Simulation summary

With PET-MAD (a learned potential), we obtain for the O/Nb(110) system after a total O2 exposure of 1 L at T = 350 K a differential adsorption energy of atomic oxygen at the coverage reached of -5.87 eV and an average E_ads of O of -5.86 eV. With r2SCAN (our DFT code, on a learned potential's structure, grain ang: 15, mesh ang: 24, relaxed ang: 10), we obtain for the Cl-decorated W Σ9(114) grain boundary (GB variant 2, interstitial site 2 plus the roomy substitutional site) a ΔE_seg per defect of -2.70 eV. With r2SCAN (CP2K, on a learned potential's structure, mesh ang: 28, transmission mesh ang: 130), we obtain for a (10-13) grain boundary in Ru with C in hole 1 a specific resistance AR of 0.379 fΩ m². Calculations on O2 on Mo(110), with oxygen at 3/8 ML, away from the pair with HSE06 (VASP) yield an activation barrier for dissociation of O2 of 0.12 eV, an O2 dissociative adsorption energy E_ads of -6.69 eV and a surface work function φ prior to O2 adsorption of 5.12 eV. With PET-MAD (a learned potential), we obtain for a Σ9(114) CSL boundary in W with B inserted interstitially at site 1 a ΔE_seg per defect of -3.48 eV, a grain boundary excess energy of -0.22 J/m² and a GB expansion eGB of 0.464 Å. Calculations on the Ru (20-21) GB + S interstitial (site #3) with r2SCAN (CP2K, on a learned potential's structure, mesh ang: 28, transmission mesh ang: 130) yield a specific resistance AR of 0.711 fΩ m². With r2SCAN (VASP, free layers: 2, k points: 16, layers: 4), we obtain for the monolayer Ni/Cu(111) surface with adsorbed oxygen an O chemisorption energy at 1/4 ML of -2.87 eV. With r²SCAN, we obtain for the Se-doped a-Ni0.50Si0.50/Si contact (sample 4, dopant on Si site 2 in plane 2, with 4 Si neighbors) an extra volume due to the impurity atom of 6.43 Å^3, an energy remaining after the dopant is removed of -0.00015 eV and an absolute value of the volume change that persists after the dopant is removed of 0.15 Å^3. Calculations on the Ru (11-22) GB with interstitial O (site 1) and two Ru vacancies (loose and tight sites) with r²SCAN yield a ΔE_seg per defect of -1.29 eV and a GB expansion eGB of 1.15 Å. With RPA (VASP), we obtain for O on Rh–Ir–Rh(111) under +1% strain an O chemisorption energy at 1/4 ML of -1.78 eV and an E_ads(O) from 1/4 to 1/2 ML of -1.35 eV. Calculations on a Σ11(332) grain boundary in W with B at interstitial site 2, O at interstitial site 3 and P at the most open substitutional site with LDA (SIESTA, on a learned potential's structure, single-ζ) yield a specific resistance AR of 1.508 fΩ m². With BEEF-vdW (VASP), we obtain for oxygen on Pd(111), after 1 L of O2 at 700 K a differential adsorption energy of atomic oxygen at the coverage reached of -1.22 eV and an average E_ads of O of -1.24 eV. Calculations on the insertion of BF into the H3CH2Si–NH2 bond with CCSD(T) at the basis limit yield an insertion barrier height of 24.42 kJ/mol and a reaction energy ΔE of -245.20 kJ/mol. With RPA (VASP, free layers: 2, k points: 12, layers: 4), we obtain for O on Pt–Cu–Pt(111) under -1% strain an O chemisorption energy at 1/4 ML of -0.56 eV and an E_ads(O) from 1/4 to 1/2 ML of -0.09 eV. Calculations on the Al_Ge defect with 5 Ti, 1 Ge and 3 Si neighbours in amorphous Ti0.50(Si,Ge)0.50 at its contact with the Si0.5Ge0.5 substrate (site 17, wide sample 3) with HSE06+SOC yield an E_seg (bulk → site) of -0.65 eV and an n-SBH change of 0.008 eV. Calculations on a Σ9(114) boundary in molybdenum with sulfur substituting for the host atom at the large-volume site with HSE06 (VASP, on a learned potential's structure, coarse mesh) yield a ΔE_seg per defect of -1.57 eV and a grain boundary excess energy of 1.15 J/m². Calculations on In for Si in plane 2 (site 2, with 4 Si as neighbours) at a contact of amorphous Ti0.33Si0.67 on Si, sample 4 with r²SCAN yield an extra volume due to the impurity atom of 5.19 Å^3, an energy remaining after the dopant is removed of 0.0013 eV and an absolute value of the volume change that persists after the dopant is removed of 0.12 Å^3. Calculations on B hopping along Si²⁺-O-Si⁴⁺ at a Si(001)/SiO2 interface, model B (across 21: Si-O-Si 150°) with HSE06 (CP2K, on relaxed structures, mesh: 3, test path: True) yield an activation energy for migration of 1.11 eV. Calculations on sample 2 of the a-Ti0.33(Si,Ge)0.67/Si0.5Ge0.5 contact stack with Sb-for-Ge substitution in the amorphous layer (site 1, local environment: 1 Ti, 4 Ge) with r²SCAN yield an extra volume due to the impurity atom of 5.04 Å^3, an energy remaining after the dopant is removed of -0.00077 eV and an absolute value of the volume change that persists after the dopant is removed of 0.067 Å^3. Calculations on a Σ13(510) grain boundary in Cu with S for its roomy atom with r²SCAN yield a GB expansion eGB of 0.814 Å and a specific resistance AR of 0.556 fΩ m². Calculations on H hopping along Si⁰-Si²⁺-O at a Si(001)/SiO2 interface, model A (entry 20: Si-Si 2.36 Å, Si-O-Si 139°) with charge +1 with HSE06 (VASP, on relaxed structures, cutoff ev: 550, fock grid: Normal, force limit: 0.02, mesh: 3) yield an activation energy for migration of 0.97 eV. Calculations on oxygen on a monolayer of Cu on Rh on Os(0001) at +1.7% strain with the mean of r2SCAN and BEEF-vdW yield an O chemisorption energy at 1/4 ML of -1.88 eV, an E_ads(O) from 1/4 to 1/2 ML of -0.95 eV, a differential O adsorption energy from 1/2 to 1 ML of 0.36 eV and a swap energy of the two topmost layers of the oxygen-covered surface of 0.35 eV/atom. Calculations on the Sb-doped a-Co0.50Si0.50/Si contact (sample 4, dopant on Si site 1 in plane 2, with 4 Si neighbors) with HSE06+SOC yield an E_seg (bulk → site) of -0.73 eV and an n-SBH change of -0.190 eV. Calculations on Si hopping along Si⁰-Si³⁺-O at a rough Si(001)/SiO2 interface (entry 25: Si-Si 2.37 Å, Si-O-Si 141°) with HSE06 (CP2K, on relaxed structures, auxiliary basis: admm-tz2p) yield a defect formation energy E_form, taking the atom in crystalline silicon as the reference of 3.53 eV.